crystal  symmetry  case  theory  result
Rb2Zn5As4  Cmcm  -  Boltzmann equation in r2SCAN  share of the lattice thermal conductivity that is tunnelling between modes at 300 K by the Boltzmann equation in r2SCAN 18.98 %; ratio of the best direction's lattice thermal conductivity to the worst's at 300 K by the Boltzmann equation in r2SCAN 1.50; lattice thermal conductivity in its worst direction at 300 K by the Boltzmann equation in r2SCAN 1.10 W/(m K); mean width of the phonons, as a share of their frequency, at 300 K by the Boltzmann equation in r2SCAN 4.83 %; mean lattice thermal conductivity in r2SCAN at 300 K 1.4 W/(m K)
La2CoGaO6  R-3  -  r2SCAN+rVV10  formation energy -2.8 eV/atom
Y2ScN3  C2/m  -  B3LYP  electronic permittivity 7.98; lowest optical vibration at Γ 134 cm⁻¹; highest vibration at Γ, with the longitudinal shift 614 cm⁻¹
L12 MnPd3 (111)  Pm-3m  -  r²SCAN  surface energy 1.5 J/m2
CuNbTe2  P21/m  -  G0W0@r2SCAN  lifetime of electrons at 2 eV by G0W0 5.4 fs; inelastic mean free path of electrons at 2 eV by G0W0 1.23 nm; inelastic mean free path of electrons at 5 eV by G0W0 1.3 nm; lifetime of holes at 2 eV by G0W0 6.3 fs; inelastic mean free path of holes at 2 eV by G0W0 1.4 nm
YCrO3  Pnma  -  r²SCAN  magnetic moment 0.0 μB/atom
1T-SnSe2  P-3m1  temperature: 900, bands: hse06, doping: 19  Boltzmann transport at a constant relaxation time (r2SCAN's bands fitted to HSE06's, with spin-orbit coupling)  Seebeck coefficient with 10¹⁹ electrons per cm³ at 900 K from the bands alone -445 μV/K; conductivity mass with 10¹⁹ electrons per cm³ at 900 K 0.33 mₑ; complexity factor with 10¹⁹ electrons per cm³ at 900 K 5.9; peak power factor with electrons at 900 K for 10 fs 69.8 μW/(cm K²); peak power factor with electrons at 900 K for 10 fs along the best axis 86.4 μW/(cm K²); ratio of the best axis's peak power factor with electrons at 900 K to the worst axis's at that doping 2.4
K2Ga2Sb2O7  P-3  -  r²SCAN  shear modulus 20 GPa; Young's modulus 53 GPa